Within transition-state theory on PBEsol with r²SCAN+rVV10's prefactor, Sb/α-Al2O3(0001) (single adatom, clean surface) (remark: the same calculation in r2SCAN+rVV10 missed its lab check on barriers) is found to have a rate per path of hopping in the easiest direction (25 °C) of 2800 s⁻¹, a rate per path of hopping in the easiest direction (100 °C) of 170000 s⁻¹, a rate per path of hopping in the easiest direction (250 °C) of 1.7e+07 s⁻¹ and a rate per path of hopping in the easiest direction (400 °C) of 2.3e+08 s⁻¹.
Within rev-vdW-DF2, the band of the Ge-O stretch of O bonded to Ge and Mo (one mode per cell) at the reacting site before the step MoO2Cl* → MoO2* + Cl* (earlier: MoO2Cl2 dissociates at its bond to Cl) on clean p(2×2)-reconstructed Ge(100) surface with asymmetric dimers (1.3 nm² per periodic cell) is found to have a harmonic wavenumber of 448 cm-1.
Within r2SCAN, Cl diffusion along the coherent interface of Ir(111) with Ru(0001) (matched at 1:1 surface cells, rotated by 0°, Ru strained by 0.5% and 0.5%) (remark: this method missed its lab check; an idealized interface; the defect probably lies lower away from the interface) is found to have an activation energy in the easiest direction minus the bulk's of 0.29 eV and an activation energy in the easiest direction minus the bulk's, plus the segregation energy of -0.21 eV.
Within r²SCAN+rVV10, the reaction HCl(g) → HCl(surface, split or whole) on initially clean m-ZrO2(001) with 2.8 HCl/nm² adsorbed (rearranged structure) (1.07 nm² slab cell) (remark: not checked against measurements; a rebuilt layer, which a real surface needn't reach) is found to have a mean reaction energy (from zero up to this coverage) of -2.18 eV and a mean reaction energy (from 0.9 per nm² up to this coverage) of -1.84 eV.
A neutral As atom on Si's site in clean Si(001)-2×1, strained by +1.5% in its plane (A_cell = 2.44 nm²) was studied in r²SCAN+rVV10 (remark: a carrier lies partly on the slab's underside; its k-points omit Γ, so the gap may be too wide; the reference's carrier lies at the surface, so it depends on that one's depth), where its highest occupied level of the slab (with As in the third atomic layer (between the dimer rows), relative to vacuum) equals -5.01 eV, its lowest unoccupied level of the slab (with As in the third atomic layer (between the dimer rows), relative to vacuum) equals -4.90 eV, its highest occupied level of the slab (with As in the third atomic layer (under a dimer row), relative to vacuum) equals -5.05 eV and its lowest unoccupied level of the slab (with As in the third atomic layer (under a dimer row), relative to vacuum) equals -4.84 eV.
aqueous-phase Hf–N bond scission by F⁻ in the model cluster Hf(OH)3-NH2 for the oxidised surface of hafnium nitride (3 additional explicit waters, etchant concentration 1 mol/L, via initial coordination of the entering group to the metal) was studied in ωB97M-V/SMD//B3LYP-D4 (remark: this method missed its lab check; includes the metal's uptake of water; the metal may hold too few waters), where its Gibbs energy of the reactant complex relative to the separated reactants (25 °C) equals -99.1 kJ/mol, its Gibbs energy of the first transition state relative to the separated reactants (Hf-F forms, 25 °C) equals -70.4 kJ/mol, its Gibbs energy of the intermediate relative to the separated reactants (with the bond whole and a new group other than water on the metal, 25 °C) equals -136.2 kJ/mol, its Gibbs energy of the second transition state relative to the separated reactants (Hf-N breaks, 25 °C) equals -90.3 kJ/mol and its Gibbs energy of the product complex relative to the separated reactants (25 °C) equals -119.3 kJ/mol.
Within harmonic transition-state theory on RPBE//rev-vdW-DF2, the reaction CC(O)CC(CF3)O* → CCCC(CF3)O* + O* on Al/Cu-terminated θ-CuAl2(101) (remark: the surface itself rearranges) is found to have a log10 of the forward rate constant in s⁻¹ (200 °C) of 4.2, a log10 of the forward rate constant in s⁻¹ (300 °C) of 5.9, a log10 of the forward rate constant in s⁻¹ (400 °C) of 7.0 and a log10 of the backward rate constant in s⁻¹ (300 °C, per site at unit coverages) of -1.7.
Within binary-encounter-Bethe (BEB) theory on G0W0 levels//ωB97X-D3(BJ), gaseous TiO (name: titanium monoxide) (remark: not checked against measurements) is found to have an electron-impact ionization rate coefficient (Maxwellian electrons, kT = 2 eV) of 8.3e-16 m³/s, an electron-impact ionization rate coefficient (Maxwellian electrons, kT = 3 eV) of 4e-15 m³/s, an electron-impact ionization rate coefficient (Maxwellian electrons, kT = 5 eV) of 1.7e-14 m³/s and an electron-impact ionization rate coefficient (Maxwellian electrons, kT = 10 eV) of 6e-14 m³/s.
the transition state of the gas-phase silylation Sc(Me-amd)Cp2 + Si2H6 → Sc(SiH3)Cp2 + SiH3N(C(CH3)(NCH3))(CH3) (singlet path; Me-amd: N,N'-dimethylacetamidinate) was studied in ωB97X-D3(BJ), where its Sc-N distance (breaking bond) equals 2.46 Å, its Sc-N Mayer bond order (breaking bond) equals 0.35, its Si-Si distance (breaking bond) equals 2.84 Å, its Si-Si Mayer bond order (breaking bond) equals 0.33, its Sc-Si distance (forming bond) equals 2.83 Å and its Sc-Si Mayer bond order (forming bond) equals 0.62.
Within r2SCAN, RuSi (Pm-3m, No. 221) (tensile axis ∥ [211], all other σij = 0) (remark: past the first instability in r2SCAN) is found to have a stiffness of the softest long-wavelength acoustic wave (at 7.5% tensile strain) of 63.8 GPa, a stiffness of the softest long-wavelength acoustic wave (at 10% tensile strain) of 50.0 GPa and a stiffness of the softest long-wavelength acoustic wave (at 15% tensile strain) of 23.5 GPa.
An F atom (bonded to Ga, and to Cu of the surface; one of 2 alike) of intact adsorbed GaF3 on clean (111) surface of copper (coverage = 1.14/nm2) was studied in PBEsol ΔSCF on r²SCAN+rVV10 geometries (remark: its lab check passed, but had no case like this), where its core-level F 1s binding energy (from the Fermi level, calibrated to one measured line) equals 683.30 eV.
A Zn atom (bonded to 5 O at 1.96 to 2.32 Å) in amorphous ternary oxide containing indium and zinc in a mole ratio of 2 to 1 (quenched sample no. 5, free of defects) was studied in r²SCAN with semicore states (remark: such values missed their lab check; a learned potential made the glass), where its quadrupole coupling C_Q of ⁶⁷Zn equals 25.0 MHz.
A Zn atom (bonded to 4 O; 3.71 Å from the defect) at an O vacancy holding one H (charge +1; as H on metal; the missing O was bonded to 4 Zn; nearest metals Zn at 1.9 Å, Zn at 2.0 Å, Zn at 2.0 Å, Zn at 3.0 Å and Zn at 3.5 Å) in amorphous ternary oxide containing indium and zinc in a mole ratio of 1 to 3 was studied in HSE06 on r²SCAN geometries (remark: such values missed their lab check; a learned potential made the glass), where its quadrupole coupling C_Q of ⁶⁷Zn equals 22.7 MHz.
Within HSE06, a Si vacancy near the Al2O3/Si(001) interface (8.6 Å into the Si from interface 2, the lower (001) face of Si against Al2O3, at a site bonded to 4 Si) (remark: one site in one model; a broken-symmetry spin state; this method missed its lab check) is found to have a vertical level above valence band of Si (charge 0 to -1) of 0.93 eV, a relaxation energy after the vertical transition (charge 0 to -1) of 0.24 eV, a vertical level above valence band of Si (charge -1 to 0) of 0.46 eV, a relaxation energy after the vertical transition (charge -1 to 0) of 0.23 eV and a mass-weighted displacement ΔQ between the charge states (0/-1) of 2.5 amu^½ Å.
The sulfur–copper complex (S_{O}–Cu_{i}) in m-HfO2 (charge +2, spin 1/2, on the O site with 3 Hf at a mean 2.08 Å, about C1 symmetry, nucleus: O with 1 Cu at 1.93 Å and 3 Hf at 2.12 to 2.26 Å, 1.93 Å from the atom with the most spin) was studied in HSE06, where its principal ¹⁷O hyperfine value (smallest in size) equals -23.7 MHz, its principal ¹⁷O hyperfine value (middle in size) equals -24.0 MHz, its principal ¹⁷O hyperfine value (largest in size) equals -67.7 MHz and its core-polarization part of the isotropic ¹⁷O hyperfine coupling equals 11.6 MHz.
Within ωB97M-V/C-PCM//B3LYP-D4, Ga-N bond breaking by HF(aq) plus H3O⁺(aq) in GaN modeled as a GaF2(H2O)-NHGa(OH)2(H2O) cluster (via initial addition of the incoming ligand to the metal, 1 M etchant as a preformed complex, 3 added explicit waters) (remark: this method missed its lab check; the change with temperature is unreliable; the metal has fewer neighbors than in many solids, so may react far more easily than its film; the metal may hold too few waters; ωB97M-V's barriers on metals are below measured ones; forms with a further bridge, which can be much lower, were left out) is found to have a log10 of the Eyring rate per bond in s⁻¹ (80 °C, 1 mol/L of preassociated etchant) of 5.9.
the reaction Ni(CH2CHCH2)(Cp)* → Ni(CH2CHCH)(Cp)* + H* on Ni/Si-terminated NiSi(111) precovered with 2.6 N(CH3)2 per nm² (1.16 nm² cell) was studied in harmonic transition-state theory on RPBE//rev-vdW-DF2 (remark: the layer rearranges into a higher form than its reference, and a lower one may exist; the barrier may be too low, as DFT didn't follow the whole path; any barrier to entering the layer is left out; may be too fast, as any rise to the separated fragments isn't counted), where its log10 of the reaction probability per collision from the gas (300 °C, if the layer doesn't block it) equals -22.8.
Within PBEsol on r²SCAN geometries, Au on N's site in NbN (P-6m2) (remark: not checked against measurements) is found to have a solution energy (against bulk Au and N2) of 10.99 eV.
An O atom (bonded to 3 Ga; 3.41 Å from the defect) at interstitial H (charge -1; as a hydroxyl; nearest metals Ga at 2.5 Å, Ga at 2.5 Å, Ga at 2.7 Å, Ga at 2.9 Å and Ga at 3.1 Å) in amorphous Ga2O3 (a-Ga2O3) was studied in LAK on r²SCAN geometries (remark: such values missed their lab check; a learned potential made the glass; metals trap two of the electrons), where its quadrupole coupling C_Q of ¹⁷O equals 4.91 MHz.
Within HSE06, substitutional vanadium on the molybdenum site in 2H-MoTe2 (remark: less sure for a partly filled d or f shell; this method missed its lab check) is found to have a transition level above valence band (0/-1) of 0.30 eV and a transition level below conduction band (0/-1) of 0.91 eV.
the gas-phase reaction MoOCl4 + Si(OCH3)(OSiH3)3 → Mo(OSi(OSiH3)3)(CH3O)Cl4 (second reactant: a molecular model of a methoxy group; surface modeled: silica) was studied in PBE0-D3(BJ)//ωB97X-D3(BJ) (ωB97X-V for some structures) (remark: not checked against measurements), where its activation enthalpy at 298 K (from separated reactants, singlet path) equals 52.8 kJ/mol.
Sc,P co-doped antipolar orthorhombic Pbca HfO2 with 9.38% Sc and 9.38% P on the cation sites (zero pressure, one Hf26Sc3P3O64 SQS) was studied in r2SCAN (remark: not checked against measurements), where its energy relative to the polar Pca21 phase equals 15.1 meV per formula unit.
the aqueous cleavage of the B-O bond of BF2-OSi(OH)3 (a cluster model of borosilicate glass) by HO2⁻ (keeping its O-O bond) (associative attack at 1 molar etchant, with 3 more water molecules included explicitly) was studied in LC-ωPBE-D3(BJ)/SMD//B3LYP-D4 (remark: this method missed its lab check; the change with temperature is unreliable; rough, as its top isn't a saddle), where its log10 of the Eyring rate per bond in s⁻¹ (80 °C, 1 mol/L of etchant) equals -4.2.
The reaction Al* + 3 F* + 3 iPrOH(g) → Al vacancy + Al(OiPr)3(g) + 3 HF(g) at a top Al atom (originally bonded to 5 F) on α-AlF3(01-12) at its fivefold site (1.92 nm² cell) was studied in RPBE//r²SCAN+rVV10 (remark: r2SCAN+rVV10 missed its lab check on which materials etch), where its overall reaction energy per atom removed equals 4.99 eV.